Calculated properties

According to DFT (r2SCAN), Ru (space group #225) (in hydrostatic tension) (remark: run without spin, though a magnetic state lies lower at the highest stress; past the first instability in r2SCAN) has a Ru–Ru bond length (most elongated bond, mean linear strain ε = 16%) of 3.104 Å and a Ru–Ru bond length (most elongated bond, mean linear strain ε = 18%) of 3.158 Å.